tetragonal (P42/nmc) HfO$_2$ co-doped with 9.38 at.% Ga and 9.38 at.% V (cation basis), stress-free, one quasi-random Hf26Ga3V3O64 cell | r²SCAN (remark: the same calculation in r2SCAN+rVV10 missed its lab check; the tetragonal cell is distorted, and is tetragonal only on average) | total energy relative to the ferroelectric orthorhombic phase (Pca21): -32.3 meV per formula unit
gas-phase reaction Ge(iPr-amd)2 → Ge(iPr-amd) + iPr-amd, iPr-amd: N,N'-diisopropylacetamidinato | a collision-limit estimate on ωB97M-V//PBE0-D3(BJ) (remark: not checked against measurements) | common logarithm of an upper bound on the high-pressure-limit rate constant in s⁻¹ at 400 °C: -0.9
antiferrodistortive strontium titanate, Ru substituting for Ti, net spin 1 μB at charge -1 and 0 μB at charge -2 | DD-r²SCAN (remark: the carrier changes its orbital on the way; depends on the cell's size; may include a distortion of the host itself; such barriers missed their lab check, and real ones can be far lower) | classical barrier to electron trapping by the defect in charge state -1, from configuration-coordinate curves: 0.01 eV | Marcus-theory energy barrier to electron capture, initial charge -1: 0.01 eV | Marcus-theory energy barrier to hole capture, initial charge -2: 2.19 eV
beta-silicon nitride, Hf-Si pair (Hf$_{Si}$–Si$_{N}$), charge 0, spin 1/2, on the N site with 3 Si at a mean 1.74 Å, about C1 symmetry, nucleus: N with 4 Si at 1.80 to 2.03 Å, 2.03 Å from the atom with the most spin | DD-PBE0 on HSE06 geometries | ¹⁴N isotropic hyperfine coupling constant: 2.67 MHz | nitrogen-14 anisotropic hyperfine parameter (A∥ − a)/2: 2.48 MHz | ¹⁴N quadrupole coupling constant e²qQ/h: -1.26 MHz | Voronoi spin population of the atom: 0.039 electrons
nitrogen substituting for oxygen in amorphous gallium zinc oxide with Ga:Zn = 2:1, at an O site originally bonded to Ga at 1.83 Å, Ga at 1.84 Å, Zn at 2.02 Å | HSE06 (remark: a learned potential made the glass; not checked against measurements, and a related check on crystals missed; the RPA puts such levels lower in energy; one site in one model) | transition level (+1/-1) below E$_c$: 1.34 eV
dissociation of adsorbed CHC into adsorbed C2 and H on Si/Ti-terminated C54 TiSi$_2$(131) (a < b < c setting) | harmonic transition-state theory on rev-vdW-DF2 (remark: this method missed its lab check on barriers) | 200 °C forward rate constant, log10(k/s⁻¹): 4.2 | 300 °C forward rate constant, log10(k/s⁻¹): 5.8 | 400 °C forward rate constant, log10(k/s⁻¹): 6.9 | log₁₀(k_−1/s⁻¹), reverse step, per site with θ = 1 for each reacting adsorbate, T = 300 °C: 6.6
rock salt magnesium oxide, Sn at an interstitial site, in the lowest form on its migration path | PBEsol (remark: not checked against measurements) | relaxation volume in charge state +2 with the Fermi level at the valence band maximum: 39.5 Å³ | relaxation volume in charge state +2 with the Fermi level at the conduction band minimum: 59.0 Å³
adsorbate-free W (110) facet, C atom (bonded to 3 H and C; one of 4 alike) of intact adsorbed SiH3(NiPr2), coverage 0.88 per nm² | RPBE ΔSCF on r²SCAN+rVV10 geometries (remark: not checked against measurements; partly dissociated, with a bond stretched by over 18%; at best metastable, as a reacted form is lower; the hole is probably overscreened in this small cell) | work-function-corrected C 1s BE shift (adsorbate-free surface Φ added) relative to C bonded to 3 H and C in gas-phase SiH$_3$(NiPr$_2$): -0.45 eV
monoclinic hafnium oxide, Si-Li pair (Si$_{Hf}$–Li$_{i}$), charge 0, spin 1/2, about C1 symmetry, nucleus: Hf with 7 O at 2.04 to 2.24 Å, 3.37 Å from the atom with the most spin | DD-PBE0 on HSE06 geometries (remark: this charge is never the stable one; the isotropic part lacks core polarization) | ¹⁷⁷Hf Fermi contact hyperfine interaction: 13.2 MHz | ¹⁷⁷Hf anisotropic hyperfine parameter b (A∥ = a + 2b): 0.98 MHz
tetragonal P42/nmc ZrO$_2$ (100) film sandwiched between Ir(110) electrodes under short-circuit conditions, 8 cation planes thick, clamped to the polar phase's lattice, pseudocubic indices, fourfold axis in the plane along the polar phase's long axis, fcc Ir strained to fit the film, abrupt single-domain model | RPBE on r²SCAN+rVV10 geometries (remark: the same calculation in HSE06 missed its lab check) | n-type Schottky barrier height Φ$_{Bn}$ (mean of the two interfaces): 1.64 eV | mean Schottky barrier for holes at the two interfaces: 2.49 eV
diffusion of the pair of substitutional Cl and a vacancy on Ni sites along the Σ9 (221)[1-10] symmetric tilt grain boundary in CsCl-type NiAl | RPBE (remark: not checked against measurements; the defect's lowest form includes an antisite, and might come apart; a path might leave an antisite behind; a lower path may exist) | migration barrier E$_m$, [1$\bar{1}$0] direction: 2.20 eV | migration barrier E$_m$, [11$\bar{4}$] direction: 2.51 eV | minimum migration barrier over directions, relative to the bulk value: -0.39 eV | migration barrier in the easiest direction minus the bulk's, plus the segregation energy: -1.74 eV
an N vacancy near the interface of Si3N4 on Si(111), 4.5 Å into the amorphous Si3N4 from interface 1, at a site bonded to 3 Si | HISS (remark: one site in one model; the same calculation in HSE06 missed its lab check) | E$_t$ − E$_v$ (+1/-1), Si: 0.13 eV
(101) surface of α-cristobalite SiO$_2$ with a single-silanol density of 4.9 nm⁻², O atom (in C3H9O4Si; bonded to H and O; donating an H bond to O) of the adsorbed product of the step O-SiHMe(OEt)* + O3 → O-SiMe(OEt)(OOOH)* (earlier: SiHMe(OEt)2 binds at O-H and loses OEt as EtOH), coverage 0.61 per nm² | r²SCAN ΔSCF on r²SCAN+rVV10 geometries (remark: not checked against measurements; the product may have lower forms; less sure, as electrons probably drifted into a level that the hole pulls down) | O 1s binding energy minus that of O bonded to O in gaseous O$_3$: -2.06 eV | final-state contribution to the O 1s core-level shift relative to O bonded to O in gas-phase O$_3$: -1.16 eV
bare cubic TaN(100), distorted, surface N atom (bonded to 5 Ta, and to Si of the adsorbate; 0.6 Å below the adsorbate-free surface's top heavy atom) beside intact adsorbed SiH2(NHtBu)2, coverage 0.65 per nm² | r²SCAN on r²SCAN+rVV10 geometries (remark: the thin slab distorts; the surface is metastable, as it has a lower form) | N Bader charge (ground state): -2.02 e | final-state Bader charge of N, including the core-hole charge: -1.61 e
layered hexagonal (held flat) ZnS, stress-free | LDA (remark: not checked against measurements) | energy relative to the wurtzite-type (B4) structure: 361.6 meV per formula unit
SiO$_2$ on polar Al$_{0.25}$Ga$_{0.75}$N surfaces, O atom (bonded to 1 Si at 1.60 Å and 1 Ga at 1.81 Å with an angle of 120°; 3.1 Å from the defect's centre; 1.0 Å into the amorphous SiO2 from the interface at the metal face (0001) of Al0.25Ga0.75N) at a Ga dangling bond (backed by three N) (charge -1; 0.2 Å into the Al0.25Ga0.75N from the interface at the metal face (0001) of Al0.25Ga0.75N) in a stack | HSE06 (remark: one small model of the interface) | ground-state O partial charge from intrinsic atomic orbitals: -0.87 e
amorphous indium gallium oxide with an atomic In:Ga ratio of 1:5, O atom (bonded to 1 In and 2 Ga; to 2 In and 1 Ga without the defect; 3.59 Å from the defect) at interstitial H (charge -1; as a hydroxyl; nearest metals Ga at 2.5 Å, Ga at 2.6 Å, Ga at 2.8 Å, Ga at 3.0 Å and Ga at 3.2 Å) | HSE06 on r²SCAN geometries (remark: such values missed their lab check; a learned potential made the glass; metals trap two of the electrons, and in HSE06 such forms are almost never as stable as charge +1; includes a lasting rearrangement of the glass) | ¹⁷O QCC (C_Q): 6.01 MHz
fluorinated β-Ga$_2$O$_3$(010) with 2.9 terminal and 8.7 bridging F per nm², etch step *GaF2 + HCl(g) → *GaF2-Cl + H (on 1 O) (HCl splitting its H-Cl bond), at a site with one Ga that starts bonded to F at 1.75, F at 1.99, O at 1.87, O at 1.87 and O at 2.05 Å, 1.37 nm² cell | transition-state theory on r²SCAN+rVV10 (remark: not checked against measurements; the surface is metastable, as it has a lower form) | log10 of the forward rate per vacant site (s⁻¹) from the gas at a reactant partial pressure of 1 Torr and 250 °C: 4.8 | log10 of the forward rate per vacant site (s⁻¹) from the gas at a reactant partial pressure of 1 Torr and 600 °C: 3.8 | log10(k/s⁻¹) for barrier crossing from the adsorbed state at 25 °C: 5.1 | log10(k/s⁻¹) for barrier crossing from the adsorbed state at 250 °C: 8.3 | log10(k/s⁻¹) for barrier crossing from the adsorbed state at 600 °C: 10.0
clean bixbyite Y$_2$O$_3$(111) with 1.5 O/nm² exchanged for S, 1.94 nm² cell | RPBE//r²SCAN+rVV10 | change in vacuum level on surface modification, aligned to the potential in the slab interior: 0.96 eV
m-zirconia, Sn substituting for Zr, charge -1, spin 1/2, about C1 symmetry, nucleus: Zr with 7 O at 2.07 to 2.27 Å, 3.52 Å from the atom with the most spin | DD-PBE0 on HSE06 geometries (remark: this charge is never the stable one; the isotropic part is numerically unsure by about 3 MHz; the isotropic part lacks core polarization) | isotropic hyperfine parameter a for zirconium-91: 4.34 MHz
reaction Zr(CH2)(CH3)Cp2* → Zr(CH3)Cp2* + CH2* on Si-terminated ZrSi2(021) (axes c < a < b) | rev-vdW-DF2 (remark: this method missed its lab check) | activation energy from the adsorbed reactant: 0.45 eV
inward-diffusion transition state of N at the Si-terminated tetragonal WSi$_2$(112) surface, the most weakly bound atom of an adsorbed layer of 4.8 N atoms/nm² (4 per cell), with the others left on the surface, between its most stable site on the surface and that up to 2.15 Å deep | rev-vdW-DF2 (remark: the saddle leads to a state with a displaced host atom) | vertical offset of N above the highest atoms of the clean substrate: -0.57 angstrom | shortest N–Si distance: 1.73 angstrom | shortest N–W distance: 1.98 angstrom | r(N···N) to the closest other N in the layer: 2.73 angstrom | Bader charge on N: -1.87 e
fluorine-terminated m-HfO$_2$($\bar{1}$11) with a F surface density of 18.3 nm⁻², reaction Hf* + 4 F* + N2H4(g) → Hf vacancy + HfF4(N2H4)(g) at a top Hf atom (originally bonded to 6 F; already out on the surface, 6.3 Å from its lattice site), in a rebuilt form of the surface, 1.31 nm² cell | r²SCAN+rVV10 (remark: not checked against measurements; the surface has many rebuilt forms, and lower ones may exist; the surface is metastable, as it has a lower form) | overall reaction energy, normalized per atom removed: 1.43 eV
reaction SiH3CH3* → CH3* + SiH3* on Ni-terminated δ-Ni2Si(100) (axes b < a < c) precovered with 2.9 CH2CHCH2 per nm², 1.05 nm² cell | harmonic transition-state theory on r²SCAN+rVV10//rev-vdW-DF2 (remark: the same calculation in rev-vdW-DF2 missed its lab check on clean surfaces' barriers; the layer rearranges into a higher form than its reference, and a lower one may exist; the barrier may be too high, as the path starts above the reactants' lowest state; an earlier saddle may be higher) | 200 °C forward rate constant, log10(k/s⁻¹): -2.6 | 300 °C forward rate constant, log10(k/s⁻¹): 0.1 | 400 °C forward rate constant, log10(k/s⁻¹): 1.9 | log₁₀(k_−1/s⁻¹), reverse step, per site with θ = 1 for each reacting adsorbate, T = 300 °C: 2.9
non-crystalline In–Ga–Zn oxide with [In]:[Ga]:[Zn] = 2:1:3, In atom (bonded to 5 O at 2.09 to 2.17 Å), defect-free, quenched sample 7 | r²SCAN with semicore states (remark: such values missed their lab check, which had only other elements; a learned potential made the glass) | C_Q(¹¹⁵In): 280 MHz
C(100)-(2×1):H diamond with one H per dimer C, etch step (*C)2(*CH)CH + HCl(g) → (*C)2(*CH)CCl + H2(g) (HCl replacing H), 1.01 nm² cell | transition-state theory on r²SCAN+rVV10 (remark: this method missed its lab check on barriers) | log10 of the forward rate per vacant site (s⁻¹) from the gas at a reactant partial pressure of 1 Torr and 25 °C: -45.6 | log10 of the forward rate per vacant site (s⁻¹) from the gas at a reactant partial pressure of 1 Torr and 250 °C: -24.1 | log10 of the forward rate per vacant site (s⁻¹) from the gas at a reactant partial pressure of 1 Torr and 600 °C: -12.4 | log10(k/s⁻¹) for barrier crossing from the adsorbed state at 25 °C: -39.6 | log10(k/s⁻¹) for barrier crossing from the adsorbed state at 250 °C: -17.3
diffusion of the interstitial C along the coincidence interface of Al3Sc(111) with N-terminated WC-type TaN(0001), matched at 1:4 surface cells, rotated by 0°, TaN strained by -1.6% and -1.6% | PBEsol (remark: the same calculation in r2SCAN missed its lab check; an idealized interface) | migration barrier E$_m$, [10$\bar{1}$] direction: 1.33 eV | migration barrier E$_m$, [$\bar{1}$2$\bar{1}$] direction: 1.33 eV | minimum migration barrier over directions, relative to the bulk value: -0.58 eV | migration barrier in the easiest direction minus the bulk's, plus the segregation energy: -0.65 eV
clean (100) surface of TiN, Si atom (in C3H9Si; bonded to 3 C, and to N of the surface) of the adsorbed product of the step SiMe3(NHSiMe3) → SiMe3* + NHSiMe3*, coverage 0.86 per nm² | r²SCAN on r²SCAN+rVV10 geometries (remark: the program warned about the relaxation's electronic state; the product may have lower forms) | Si Bader charge (ground state): 2.83 e
amorphous InGaZnO4 of low density (5.24 g/cm³), Ga atom (bonded to 5 O; 3.59 Å from the defect) at an O vacancy (charge +2; the missing O was bonded to 1 In, 1 Ga and 1 Zn; nearest metals Ga at 2.4 Å, In at 2.5 Å, Zn at 2.6 Å, Ga at 2.8 Å and Zn at 3.3 Å) | r²SCAN (remark: not checked against measurements; a learned potential made the glass; without the cell's charged background, about 0.2 eV higher per unit of positive charge; with the core hole its sign may differ) | initial-state Ga 1s binding energy relative to the average for gallium in the defect-free film: 0.00 eV | initial-state Ga 1s core-level binding energy shift relative to the same atom in the defect-free structure: 0.12 eV
non-crystalline In–Ga–Zn oxide with [In]:[Ga]:[Zn] = 1:3:6, O atom (of those within 4 Å) whose 1s level changes most at an O vacancy (charge +2) | r²SCAN with a full core hole (remark: such values missed their lab check; a learned potential made the glass; some sites aren't minima in HSE06; most sites include a lasting rearrangement of the glass) | mean change in the oxygen K-edge X-ray absorption onset energy of the same atom on introducing the defect (3 sites coordinated to 1 Ga and 2 Zn): -0.51 eV | mean change in the oxygen K-edge X-ray absorption onset energy of the same atom on introducing the defect (6 sites coordinated to 1 Ga and 3 Zn): 0.10 eV | shift of the O K-edge absorption onset relative to the same atom without the defect, mean over the 4 sites bonded to 1 In, 1 Ga and 1 Zn: -0.42 eV | shift of the O K-edge absorption onset relative to the same atom without the defect, mean over the 7 sites bonded to 1 In, 1 Ga and 2 Zn: 0.01 eV | mean change in the oxygen K-edge X-ray absorption onset energy of the same atom on introducing the defect (3 sites coordinated to 1 In and 3 Zn): -0.04 eV | per-atom defect-induced shift of the O K-edge onset, averaged over the 3 O sites coordinated by 4 Zn: 0.06 eV
hydroxylated (0001) slab of hexagonal La$_2$O$_3$ (OH coverage: 10.0 nm⁻²), surface O atom (bonded to H and 3 La; 0.3 Å below the adsorbate-free surface's top heavy atom; one of 2 alike) beside reacted SiCl4 (split into Cl3Si (on O) and Cl (on La)), coverage 0.83 per nm² | r²SCAN ΔSCF on r²SCAN+rVV10 geometries (remark: its lab check passed, but had no case like this; one of several forms of this termination; the surface is metastable, as it has a lower form; the substrate's O line converged slowly; other products may be lower) | initial-state term of ΔE$_B$(O 1s) relative to the substrate line: 0.71 eV
ruthenium aluminide (RuAl) in Pm$\bar{3}$m, Ti diffusing by the vacancy mechanism, starting from Ti on Ru's site and a vacancy of Ru, whose lowest pair has Ti moved to Al's site | r²SCAN (remark: not checked against measurements; an upper bound; activation energies built on it missed their lab check) | migration barrier in all three dimensions: 2.47 eV | E$_{saddle}$,max (solute hops) − E$_{min}$ (solute–vacancy pair): 1.99 eV